First-principles data

Formula & Space group & Case & Functional & Result \\
\hline
lead zirconium titanium oxide (Pb$_2$ZrTiO$_6$) & I4mm & Br-on-O substitution (BrO) (site 2 of 3), 1 in every 18 substituted & DFT (PBEsol) & ΔE$_{sub}$ 3.93 eV \\
Fe$_2$AsI & P4mm & Sn-on-As substitution (SnAs), 12.5% Sn-doped & rev-vdW-DF2 & unit-cell edge length a 3.586 Å; cell length c 6.201 Å; average nearest-neighbor distance at the 4-coordinate dopant site 2.635 Å; per-atom volume change ΔV/V$_0$ 0.966 % \\